formula	symmetry	system	functional	calculated VBM–CBM gap [eV]
RaCrSeO6	P312	at 6 GPa	HSEsol	0.0
Ge4 Pd3 Sr2 Zn1	P-4m2, no. 115	ε_[001] = +0.5%, uniaxial	BEEF-vdW	0.0